First-principles data

formula & symmetry & case & method & remark & result \\
\hline
AgAl3 & #139 & - & DFT (PBEsol) & - & density of states within about 0.2 eV of the Fermi level 0.341 states/eV per atom; mean Fermi velocity 12.75 10⁵ m/s; shear modulus (Hill average) 25.77 GPa; Young's modulus (Hill average) 70.68 GPa; elastic constant C11 155.7 GPa; elastic constant C12 65.75 GPa \\
nickeline (NiAs) & #194 & - & DFT (PBE) & - & density of states within about 0.2 eV of the Fermi level 0.605 states/eV per atom \\
4H-Ag & #194 & - & DFT-LDA & - & density of states within about 0.2 eV of the Fermi level 0.264 states/eV per atom; mean Fermi velocity 13.77 10⁵ m/s \\
NbSiAs & #129 & -2.4% equibiaxial strain in (001) & DFT (PBEsol) & - & density of states within about 0.2 eV of the Fermi level 0.190 states/eV per atom; Drude plasma energy (mean over directions) 2.135 eV; Drude plasma energy (in the basal plane) 2.277 eV; Drude plasma energy (along c) 1.817 eV; resistivity times mean free path, ρλ (mean over directions) 49.29 10⁻¹⁶ Ω m²; resistivity times mean free path, ρλ (in the basal plane) 41.47 10⁻¹⁶ Ω m² \\
AuInBi & #129 & - & r2SCAN meta-GGA & doubtful & density of states within about 0.2 eV of the Fermi level 0.389 states/eV per atom \\
AlB2-type ScB2 & - & - & PBE+SOC & - & density of states within about 0.2 eV of the Fermi level 0.313 states/eV per atom; mean Fermi velocity 5.985 10⁵ m/s \\
Ta & Im-3m & - & LAK & - & density of states within about 0.2 eV of the Fermi level 1.245 states/eV per atom; mean Fermi velocity 5.863 10⁵ m/s \\
PbGaSiH & #156 & - & DFT (PBE) & - & density of states within about 0.2 eV of the Fermi level 0.222 states/eV per atom; mean Fermi velocity 5.590 10⁵ m/s \\